Fe2Pt7 [P-31m] by DFT (r2SCAN) -> N(E) within ~0.2 eV of EF 0.595 states/eV per atom, spin polarization P close to the Fermi level -23.12 %, largest atomic spin magnetic moment 3.498 Bohr magnetons